Computed values

When the (100) facet of Mn<sub>2</sub>CuSn (Ama2) (8.6 Å film) is calculated with PET-OMat-S (machine-learned potential), the surface energy σ is 1.01 J/m^2. We ran DFT (PBE) on the (11-20) surface of hcp Re (P63/mmc) (6.9 Å film) and found that its average distance from each atom to its closest neighbor is 2.578 Å, its distance between the top and bottom atomic planes of the slab is 5.280 Å and its minimum distance between any two atoms is 2.561 Å.